First-principles data

[PBEsol] orthorhombic FeVO4 (iron vanadate) (space group Imma, orthorhombic), F-for-O substitution (next to 1 V), site fraction 1/16 (remark: doubtful): total spin moment per cell = 0.417 μ_B, maximum local spin moment = 3.518 μ_B